Simulation summary

cubic diamond (carbon), Nb at a substitutional site (Nb_C), net spin 0 μB at charge +1 and 1 μB at charge 0 by r²SCAN (remark: such values missed their lab check) => PL band width W(0 K) for electron capture by the +1 state 0.17 eV
Y2Si2O7 (amorphous), reaction Si-O + HF → Si-F + H-O of one molecule with one Si-O bond, at one 1.58 Å bond picked for a low transition state, with the attacked Si bonded to 4 O, and the leaving O to 1 Si and 2 Y at angles of 99° and 158° to the bond by r2SCAN+rVV10 (remark: a learned potential made the glass; other bonds change too; the molecule splits at another bond first; the attacked bond doesn't fully break) => ΔZPE of reaction (vs. free molecule + bare glass) 0.11 eV
gaseous Ti(OtBu)2, name: bis(tert-butoxo)titanium by binary-encounter-Bethe (BEB) theory on G0W0 levels//ωB97X-D3(BJ) (remark: not checked against measurements) => maximum total electron ionization cross section σ_max 31.7 Å², peak position of the electron-impact ionization cross section 76 eV
SiO2(101)-supported Fe_4 (α-cristobalite phase, 2.4 –OSiMe3 and 2.4 –OH per nm² of surface), unreacted with the surface by HSE06+D3(BJ)//r2SCAN+rVV10 (remark: the same calculation in r2SCAN+rVV10 missed its lab check; may include a change of the surface itself; an atom lies within the surface; a lower flat form between the capping groups may have been missed; rests on an intact structure that is metastable against reacting with the surface; the flat form isn't level) => energy of the heaped or upright form relative to the flat-lying form -1.01 eV
bixbyite indium oxide (Ia-3), N-on-O substitution (N_O), charge +2, spin 1/2, about C1 symmetry, nucleus: In with 5 O at 2.14 to 2.19 Å and 1 N at 2.29 Å, 2.29 Å from the atom with the most spin by HSE (remark: the isotropic part lacks core polarization) => isotropic hyperfine coupling constant a_iso for ¹¹⁵In -105 MHz, ¹¹⁵In anisotropic HF coupling A_aniso (A∥ = A_iso + 2A_aniso) 2.50 MHz
amorphous In-Zn-O with In:Zn = 2:1, In atom (neighbours O at 2.08, 2.11, 2.17, 2.25 and 2.35 Å; H at 1.81 Å; nearest metal Zn at 3.03 Å; 1.81 Å from the defect) at interstitial H (charge -1; as H on metal; nearest metals In at 1.8 Å, In at 1.8 Å, In at 3.2 Å, In at 3.5 Å and In at 3.6 Å) by r²SCAN (remark: such values missed their lab check, which had only other elements; a learned potential made the glass; usually not the lowest form at this charge; includes a lasting rearrangement of the glass; the sign means little, as η is near 1) => quadrupole coupling constant C_Q of ¹¹⁵In 161 MHz, electric-field-gradient (EFG) asymmetry η 0.91
amorphous InGaZnO_x (In/Ga/Zn molar ratio 5/1/6), 90 O atoms, defect-free, quenched sample 5 by r²SCAN (remark: such values missed their lab check; a learned potential made the glass) => ¹⁷O C_Q magnitude averaged over all sites 3.06 MHz, site-averaged magnitude of the ¹⁷O NMR quadrupolar coupling C_Q (24 sites with 3 metal atoms in the first coordination shell) 4.44 MHz, site-averaged magnitude of the ¹⁷O NMR quadrupolar coupling C_Q (66 sites with 4 metal atoms in the first coordination shell) 2.55 MHz
isolated-molecule (gas-phase) reaction Ta(N(CH3)2)5 + HI → Ta(N(CH3)2)4I + HN(CH3)2 by collision theory for hard spheres 5 Å across (remark: not checked against measurements; no saddle was found, and the real rate may be far lower) => upper bound on log10 k_HPL at 100 °C (k in cm³/molecule/s) -9.6, upper bound on log10 k_HPL at 200 °C (k in cm³/molecule/s) -9.6, upper bound on log10 k_HPL at 300 °C (k in cm³/molecule/s) -9.6, upper bound on log10 k_HPL at 400 °C (k in cm³/molecule/s) -9.5